Simulation summary

| compound | space group | case | method | remark | result |
|---|---|---|---|---|---|
| Ta5W4Ru | P4/mmm | - | DFT-HSE06 | - | V/N 16.5 Å^3/atom |
| RuGaCl6 | R-3 | - | DFT-PBEsol | - | V/N 20.2 Å^3/atom |
| Co2AuCu2In | P3m1 | under 4 GPa pressure | DFT (LDA) | - | net magnetization 0.31 μB/atom |
| Pb4Sn2S3Se3 | Cm | ε_biax = -1% in the (100) plane | DFT-PBEsol | - | V/N 26.2 Å^3/atom |
| Li2MgSiS4 | I-4 | ε_biax = +2% in the (001) plane | DFT-r2SCAN | - | strain energy Es 1.975 meV/atom; mean in-plane normal stress in the tension-positive convention 0.781 GPa |
| TaMnSe5 | P21/m | NM calculation | BEEF-vdW | - | electronic density of states near the Fermi level (within about 0.4 eV) 0.518 states/eV per atom; energy referenced to the solution from a ferromagnetic initial guess 585.8 meV per Mn atom |
| Ba3RhC3N3 | P63/m | uniaxial strain ε = +0.8% along [11-20] | DFT-HSE06 | - | calculated band gap 0.98 eV |
| RuGa2 | P4/mmm | - | DFT-r2SCAN | - | V/N 16.7 Å^3/atom |
| Cr3Fe2Pt | P3m1 | - | DFT-r2SCAN | doubtful | V/N 13.5 Å^3/atom |
| VClBr3 | Pmn21 | at 2 GPa | r2SCAN+D3(BJ) | doubtful: the run may have ended in a false, metastable or unconverged electronic or spin state | electronic density of states near the Fermi level (within about 0.2 eV) 0.834 states/eV per atom; largest local spin magnetic moment μ_spin 1.133 μB |
| Hf3GeO8 | Cmmm | - | DFT-r2SCAN | doubtful | hole effective mass mh* harmonically averaged over directions 0.865 m_0 |
| RbLiZnTe2 | I-4m2 | - | DFT-r2SCAN | - | frequency of the lowest Γ-point optical mode (negative values denote imaginary frequencies) 58.41 1/cm |